Calculations on the elementary step Si$_{3}$H$_{8}$* + * → SiH$_{3}$SiHSiH$_{3}$* + H* on NiSi$_{2}$(111) with Si termination with RPBE//rev-vdW-DF2 (remark: the reactant is unbound in this method, so this means little) yield a transition-state energy relative to the adsorbed reactant of 0.60 eV.